Crystal & Case & Method & Shortest N–Pb separation, defect charge -1 [Å] & Displacement of N from the lattice site in charge state -1 [Å] \\
\hline
B1 PbS & N substitutional on S (NS) & HSE06 & 2.28 & 0.54 \\